At the r²SCAN level, TiAl<sub>3</sub> in P4/mmm shows a computed bandgap energy of 0.00 eV. Measurements on TiAl3 (phase not stated) find a band gap of 0 eV (metallic, no gap).
According to MACE-MPA-0 (machine-learned potential), Cu3Au-type Pt<sub>3</sub>In (-1.5% biaxial strain in the (001) plane) has an E(ε) − E(0) of 4.704 meV/atom and a mean in-plane stress σ<sub>∥</sub> (positive = tensile) of -3.082 GPa.